First-principles data

gas-phase dissociative electron attachment e⁻ + Sc(NMe2)2(OH) → Sc(NMe2)2 + OH⁻
functional: B2GP-PLYP-D3(BJ)//ωB97X-D3(BJ)
remark: not checked against measurements
thermochemical threshold at 0 K: 3.85 eV

amorphous In-Ga-Zn-O (In:Ga:Zn = 2:1:3), O atom (bonded to 1 In and 3 Zn at 1.88 to 2.17 Å), quenched sample no. 4, free of defects
functional: r2SCAN
remark: such values missed their lab check; a learned potential made the glass
nuclear quadrupole coupling constant C_Q of ¹⁷O: -2.11 MHz
electric field gradient asymmetry parameter: 0.84